PBEsol run on orthorhombic Ag3Al5 (Amm2), uniaxial [001] strain of +0.75% finished: lattice constant a = 2.888 Å, lattice constant b = 7.961 Å, lattice constant c = 11.33 Å, density = 5.847 g/cm³, mean distance to the nearest neighbour = 2.786 Å, shortest distance from Al to its first shell of neighbours = 2.771 Å
PBE run on tetragonal MnFe2Ni9 (P4/mmm) finished: lattice constant a = 3.556 Å, lattice constant c = 10.65 Å, density = 8.569 g/cm³, mean distance to the nearest neighbour = 2.498 Å
rVV10 run on rhombohedral GeScSbS4 (R3m) finished: lattice constant a = 3.808 Å, lattice constant c = 38.51 Å, density = 3.786 g/cm³, mean distance to the nearest neighbour = 2.594 Å
PBE run on orthorhombic CoNi2Cu3 (Pmmm), uniaxial [010] strain of -3% finished: lattice constant a = 2.558 Å, lattice constant b = 3.428 Å, lattice constant c = 7.766 Å, density = 8.948 g/cm³, mean distance to the nearest neighbour = 2.492 Å, shortest distance from Cu to its first shell of neighbours = 2.515 Å